Simulation summary

When InEuBS4 [P-42c, No. 112] is calculated with r2SCAN+rVV10 (remark: the magnetic order is undecided), the largest atomic moment is 6.82 μB, the magnetisation is 0.00 T and the lead of parallel spins over the best other order is 0.0 meV per magnetic atom.
We ran r2SCAN meta-GGA on KPd2SiTe4 [I-42m] and found that its shear modulus is 13 GPa and its Young's modulus is 34 GPa.